When an inhibitor layer of acetylacetone (enol) (bound by Hacac + OH* → C5H7O2* + H2O) on hydroxylated m-ZrO₂(1̄11) surface (4.5 bridging OH/nm²) (1.33 nm² cell) is calculated with rev-vdW-DF2//r²SCAN+rVV10 (remark: r2SCAN+rVV10 missed its lab check on layers' densities and losses), the number of molecules per unit area at saturation (until sites run out or further molecules gain over 1.0 eV less than the first) is 3.0 molecules per nm².
We ran LAK + defect scattering theory on Ti on Si's site in VSi2 (P6222) (remark: not checked against measurements; only the initial slope, as a whole at.% may add far less) and found that its Tr(Δρ0)/(3c) (c → 0) is 48.2 μΩ cm per at.%.
We ran r²SCAN+rVV10 on the reaction O-GaMe2* + O → O-GaMe(CH2)* + OH (hydrogen abstraction by a radical; following O-H* + GaMe3 → O-GaMe2* + CH4; the grafted Ga is bonded to one O and one OH of the surface) on α-cristobalite SiO₂(101) with a single-silanol surface concentration of 4.9 × 10¹⁴ cm⁻² (1.63 nm² cell) (remark: charges from the smooth valence density) and found that its q_Bader(reacting C) at the TS is -0.40 e, its q_Bader(reacting H) at the TS is 0.26 e and its q_Bader(reacting O) at the TS is -0.36 e.
We ran HSE06 hybrid DFT on an O vacancy near the interface of nitrided SiO2 on Si(001) (5.0 Å into the amorphous SiO2 from interface 1, total charge 0, reaction: Si-Si + H2 → Si-H + H-Si) (remark: one path at one site in one model; not checked against measurements) and found that its initial-state energy relative to the isolated neutral site and gas-phase H₂ is 0.01 eV, its ETS relative to neutral site + H₂(g) is 2.42 eV and its relative energy of the final state (zero: separated neutral site and H₂ gas molecule) is 0.16 eV.
When the reaction P2* → 2 P* on Ni-terminated δ-Ni2Si(100) (axes b < a < c) is calculated with harmonic transition-state theory on rev-vdW-DF2 (remark: this method missed its lab check on barriers; the surface itself rearranges; the saddle has no imaginary mode on a rigid slab; the barrier may be too low, as DFT didn't follow the whole path), the log10 of the reverse reaction rate per site in s⁻¹ at unit coverages and 300 °C is 5.9.
We ran a collision-limit estimate on ωB97M(2)//PBE0-D3(BJ) on the gas-phase reaction IrCp(CO)2 → IrCp(CO) + CO (remark: not checked against measurements; a ground state's spin is unsure) and found that its log10 of the upper limit to the high-pressure-limit rate constant (s⁻¹) at 200 °C is -14.1, its log10 of the upper limit to the high-pressure-limit rate constant (s⁻¹) at 300 °C is -8.4 and its log10 of the upper limit to the high-pressure-limit rate constant (s⁻¹) at 400 °C is -4.4.
When trisilylamine adsorbed on amorphous InGaZnO4 with 6.9 OH per nm² (coverage 0.86 per nm², intact) is calculated with rev-vdW-DF2//r²SCAN+rVV10 (remark: not checked against measurements; one small patch, and a learned potential made the glass; the surface is metastable, as it has a lower form; at best metastable, as a reacted form is lower in r2SCAN+rVV10), the adsorption energy (negative if bound) is -0.66 eV.
When the gas-phase reaction TeH(SiH3) → TeH + SiH3 is calculated with a collision-limit estimate on CCSD(T)//PBE0-D3(BJ) (remark: not checked against measurements; spin-orbit coupling is treated only roughly), the log10 of the upper limit to the high-pressure-limit rate constant (s⁻¹) at 200 °C is -11.8, the log10 of the upper limit to the high-pressure-limit rate constant (s⁻¹) at 300 °C is -6.8 and the log10 of the upper limit to the high-pressure-limit rate constant (s⁻¹) at 400 °C is -3.4.
We ran ωB97M-V//ωB97X-D3(BJ) on the gas-phase dissociative electron attachment e⁻ + ZnMeCl → ZnCl + CH3⁻ (remark: not checked against measurements) and found that its thermochemical threshold at 0 K is 3.18 eV.
We ran r2SCAN meta-GGA on F migration by the interstitial mechanism in ZrN (Fm-3m) (at the highest saddle for diffusion in three dimensions, F next to 2 Zr and 2 N) and found that its shortest fluorine-zirconium distance is 1.98 Å, its shortest fluorine-nitrogen distance is 2.12 Å, its d(F–nearest ideal Zr site) is 1.62 Å and its F jump distance is 2.29 Å.
We ran rev-vdW-DF2 on the solid-to-gas transition of Al₂Br₆ (molecular crystal, space group P21/c, 2 formula units per primitive cell) (remark: this method missed its lab check on differences between like compounds) and found that its vibrational zero-point energy of the vapour relative to the solid is -1.4 kJ/mol.
We ran LAK on r²SCAN geometries on an O atom (bonded to 2 In and 1 Zn; 3.03 Å from the defect) at an O vacancy holding two H (charge +2; as one H on metal and a hydroxyl; the missing O was bonded to 1 In and 2 Zn; nearest metals Zn at 1.9 Å, In at 2.2 Å, Zn at 2.4 Å, In at 3.1 Å and Zn at 3.6 Å) in amorphous In-Ga-Zn oxide (In:Ga:Zn = 2:1:3) (remark: such values missed their lab check; a learned potential made the glass) and found that its ¹⁷O NMR quadrupolar coupling parameter C_Q is 5.40 MHz.
We ran r2SCAN meta-GGA on Ir(Al) in alpha-Al₂O₃ (net spin 2 μB at charge -2 and 1 μB at charge -3) (remark: one charge is never the lowest (negative U); the spin is unsure; one vibration describes it poorly; such barriers missed their lab check, and real ones can be far lower) and found that its Eb,n (classical, CC diagram, q = -2 before capture) is 0.73 eV.
We ran r²SCAN with semicore states on an O atom (bonded to 1 Ga and 3 Zn at 1.86 to 2.27 Å) in amorphous In-Ga-Zn oxide (In:Ga:Zn = 5:1:6) (defect-free, quenched sample 1) (remark: such values missed their lab check; a learned potential made the glass) and found that its ¹⁷O NMR quadrupolar coupling parameter C_Q is 2.73 MHz.
We ran LAK on r²SCAN geometries on a Ga atom (neighbours O at 1.85, 1.85 and 1.85 Å; nearest metal Ga at 2.80 Å; 1.7 Å from the defect) with the most spin in its sphere at an O vacancy (charge +1; the missing O was bonded to 2 Ga and 2 Zn; nearest metals Ga at 1.7 Å, Zn at 2.0 Å, Ga at 2.5 Å, Zn at 2.7 Å and Zn at 2.9 Å) in amorphous Ga-Zn oxide (Ga:Zn = 1:1) (remark: not checked against measurements; a learned potential made the glass; the isotropic part lacks core polarization; this form is never the stable one in HSE06) and found that its A_iso(⁶⁹Ga) is 1922 MHz, its smallest-magnitude principal value of the ⁶⁹Ga hyperfine tensor is 1850 MHz, its intermediate-magnitude principal value of the ⁶⁹Ga hyperfine tensor is 1853 MHz and its ⁶⁹Ga hyperfine coupling Azz (largest-magnitude principal value) is 2063 MHz.
When an ordered monolayer of the sulfonic acid C8H18O3S (R-SO3H → RSO3* + ½ H2, R = octyl) on clean Mo(110) (3.58 molecules per nm², 1 per cell) is calculated with rev-vdW-DF2 (remark: this kind of calculation missed its lab check; such tilts were far too large), the chain tilt angle from the surface normal is 51 degrees.
We ran rev-vdW-DF2 on the reaction AlH2(EtCp)* → AlH2* + (EtCp)* on Al-terminated RuAl(100) and found that its d(Al–C) at the transition state for the bond being cleaved is 2.73 Å, its ν‡ (magnitude of the imaginary frequency, fixed slab) is 64 cm-1, its net charge on the adsorbate at the saddle point (Bader partitioning) is -0.88 e and its zero-point energy contribution to the forward activation barrier is -0.09 eV.
We ran r2SCAN meta-GGA on the V(O)-Hᵢ associate in zircon (ZrSiO₄) (charge -1, C1 symmetry, local vibrational mode: the 2nd highest of 2) (remark: may lie within the host's longitudinal optical band) and found that its harmonic vibrational wavenumber is 1120 cm-1 and its ω_harm (¹⁶O→¹⁸O, one O at 2.21 Å from defect H) is 1115 cm-1.
We ran r2SCAN meta-GGA on one F atom replacing one O atom in amorphous In-Ga oxide (In:Ga atomic ratio 1:1) (mean over sites, Fermi level at the conduction band minimum, against ½F2 and ½O2) (remark: a learned potential made the glass; not checked against measurements; some sites trap no further electrons) and found that its ΔEf (charge +1) is -0.89 eV.
We ran r²SCAN+rVV10 on Cu adatom on a free-standing 1T-HfS₂ monolayer with a nearest-neighbour S divacancy across the layer, one vacancy in the top and one in the bottom face (at the transition state for passing through) and found that its atom-to-midplane distance of the sheet is 0.40 Å, its Bader charge on the Cu atom is -0.48 e, its r_min(Cu–Hf) is 2.51 Å and its E_def(sheet) is 0.19 eV.
When a single Ir adatom on Ir(110)-(1×2), with missing rows is calculated with r²SCAN+rVV10 (remark: this method missed its lab check on metal adatoms), the adsorption energy referenced to the isolated gas-phase atom (negative if bound) is -6.811 eV.
We ran r²SCAN with spin–orbit coupling on BiNi₂Y₅ (I4/mcm) (r2SCAN structure) and found that its areal ballistic conductance for transport normal to the (001) plane is 0.228 ×10¹⁵ S/m², its areal ballistic conductance for transport normal to the (100) plane is 0.234 ×10¹⁵ S/m², its areal ballistic conductance for transport normal to the (110) plane is 0.223 ×10¹⁵ S/m², its areal ballistic conductance for transport normal to the (101) plane is 0.243 ×10¹⁵ S/m² and its areal ballistic conductance for transport normal to the (111) plane is 0.231 ×10¹⁵ S/m².
When germanium-doped Hf₀.₅Zr₀.₅O₂ in the polar Pca2_1 phase, Ge on 6.25% of cation sites (clamped to the polar phase's (111) plane at +2% biaxial strain, in its own lowest orientation, one quasi-random Hf15Zr15Ge2O64 cell) is calculated with r2SCAN meta-GGA (remark: not checked against measurements), the total energy difference with respect to the Pca2_1 ferroelectric film is 0.0 meV per formula unit.
We ran DLPNO-CCSD(T)/CBS//B3LYP-D4 plus ωB97M-V/SMD solvation on aqueous B-O scission with OH⁻ as the etching species (B(OH)₂-OB(OH)₂ cluster for B₂O₃) (3 further explicit waters, etchant at 1 mol/L, associative path) (remark: this method missed its lab check) and found that its reactant-complex free energy at 25 °C, referenced to the free reactants is -14.7 kJ/mol, its ΔG‡(TS1) vs. separated reactants (B–O formation + H transfer, 25 °C) is 26.4 kJ/mol, its Gibbs free energy change for forming the intermediate adduct from the separated reactants at 25 °C is -26.3 kJ/mol, its G(TS2) − G(separated reactants) for the B–O bond-breaking step at 25 °C is 20.0 kJ/mol and its Gibbs free energy of the product complex relative to the separated reactants at 25 °C is -23.7 kJ/mol.